First-principles data

We ran r2SCAN meta-GGA on ZrRhSi (Pnma) and found that its theoretical density is 7.69 g/cm³, its E_hull (compound itself excluded from the hull) is -83 meV/atom, its atomization energy per atom is 6.43 eV atom⁻¹ and its electronic DOS g(EF) is 0.61 per eV per atom.
When As solute in (001)-oriented Si in contact with H at Δμ = −0.21 eV is calculated with VASP (PBE), the surface free energy γs is 0.463 J/m^2, the chemical potential Δμ at clearing is -0.947 eV, the distance to the nearest boundary in the phase diagram is 0.086 eV and the segregation energy (E_segr) is -0.875 eV.
When the (0001) face of AlGeSe (R-3m, No. 166) is calculated with r²SCAN+D4, the specific surface energy is 0.10 J/m^2.
When the (110) face of TiP2S6 (Fdd2, No. 43) is calculated with band alignment in G0W0 (on r²SCAN's bands), the ionisation energy of the most stable surface (G₀W₀) is 6.96 eV and the E_vac − E_CBM (G_0W_0) is 4.49 eV.
When the (001) face of RbIrSn4 (I4/mcm, No. 140) is calculated with GGA-PBE, the workfunction is 1.27 eV.
When Ac3IrIn (Pm-3m) is calculated with r²SCAN+rVV10, the theoretical density is 8.62 g/cm³, the E_hull (compound itself excluded from the hull) is 131 meV/atom, the atomization energy per atom is 4.81 eV atom⁻¹ and the electronic DOS g(EF) is 0.89 per eV per atom.
We ran r2SCAN meta-GGA on DyNiIn (P-62m, No. 189) and found that its formation energy is -0.56 eV atom⁻¹.
When BaLa2Sc2O7 (P42/mnm, No. 136) is calculated with r2SCAN meta-GGA, the volume per atom is 14.6 Å3/atom.